Simulation summary

compound; symmetry; functional; cell volume per atom [Å³/atom]
Be₄SiC₃; I4̄m2, tetragonal; r²SCAN; 7.6
Ca4TiO5; Cmcm; r2SCAN+U; 13.0